Calculated properties

We ran optB88-vdW//rev-vdW-DF2 on I abstraction from CH3CH2I* forming C2H5* and I* on Mo(110) functionalized with 2.3 acac per nm² (1.75 nm² cell, acac: acetylacetonate) (remark: the same calculation in rev-vdW-DF2 missed its lab check on clean surfaces' barriers; the layer has a lower arrangement that the search missed; any barrier to entering the layer is left out) and found that its apparent activation barrier, referenced to the gas-phase reactant is -0.37 eV.
We ran optB88-vdW//rev-vdW-DF2 on the reaction Ru(CH2CHCH2)2(cod)* → Ru(CH2CHCH2)(CH2CHCH)(cod)* + H* on Ru(0001) precovered with 10.1 H per nm² (1.59 nm² cell, cod: 1,5-cyclooctadiene) (remark: the same calculation in rev-vdW-DF2 missed its lab check on clean surfaces' barriers; the search may have missed a lower arrangement of the layer; the barrier may be too low, as DFT didn't follow the whole path; any barrier to entering the layer is left out) and found that its apparent activation barrier, referenced to the gas-phase reactant is -0.84 eV.